DFT results

crystal, case, functional, remark, Bader charge of Si (ground state) [e], "Bader charge of Si (with the core hole, counting its charge) [e]"
"NH2- and H-passivated Si(100)-2×1 (one of each per dimer, NH2 lining one side of the row and H the other)", "surface Si atom (bonded to N and 2 Si, and to O of the adsorbate; 1.5 Å below the adsorbate-free surface's top heavy atom) beside reacted acetic acid (inserted into a surface Si-Si bond), surface concentration Γ = 0.85 nm⁻²", r2SCAN on r2SCAN+rVV10 geometries, other products may be lower, 1.65, 0.80
amorphous SiO2 surface with OH at an areal density of 4.1 nm⁻², "surface Si atom (bonded to 3 O, and to Si of the adsorbate; 1.5 Å below the adsorbate-free surface's top heavy atom) beside reacted SiF2 (inserted into a surface Si-O bond), surface concentration Γ = 0.69 nm⁻²", r2SCAN on r2SCAN+rVV10 geometries, "one small patch, and a learned potential made the glass; the surface is metastable, as it has a lower form; other products may be lower", 2.54, 2.15
bare β-Si3N4(0001), "surface Si atom (bonded to 3 N, and to C of the adsorbate; 0.2 Å below the adsorbate-free surface's top heavy atom; Si-N 1.62 to 1.88 Å, Si-adsorbate C 1.92 Å) beside reacted SiMe3(NMe2) (split into C4H11NSi (on N and Si), H (on N) and CH3 (on Si)), coverage 0.67 per nm²", r2SCAN on r2SCAN+rVV10 geometries, "the surface is metastable, as it has a lower form; other products may be lower", 2.96, 2.58